Calculated properties

At the RS-DDH level, an Au dopant on a Ga site in Ga₂S₂Te (I4₁md) (substitution level 1/12) shows a calculated width of the largest electronic gap close to E_F of 2.324 eV and a calculated occupied-unoccupied gap of 0.614 eV. According to DFT-LDA, RhTeBr (P3m1) has a calculated width of the largest electronic gap close to E_F of 0.752 eV and a calculated occupied-unoccupied gap of 0.752 eV. At the HSEsol level, Pd₂Ag₂Zn (I4/mmm) shows a volume of 15.1 Å³ per atom. According to HSE12s, the (11-20) surface of InSnBi (P3m1) (8.5 Å film) has a calculated energy gap of 0.00 eV.